Calculated properties

HSE06@PBE predicts that the (001) surface of alpha-PbO2-type SnO2 (Pbcn) (7.9 Å film) has an ionization energy of 8.62 eV. Experimentally, SnO2 (P42/mnm) has an ionisation energy of 7.9 eV. GGA-PBEsol predicts that the (112̄0) surface of Li₅Mg intermetallic (P6̄m2, No. 187) (9.2 Å thick layer) has a calculated bandgap energy of 0.00 eV. r²SCAN predicts that ordered InTe₀.₅Se₀.₅ (P4/mmm, No. 123) has a calculated bandgap energy of 0.00 eV. DFT-LDA gives a sheet of MoSeTe (P6₃mc, No. 186) (layer number N = 1) an enthalpy of formation of -0.45 eV/atom.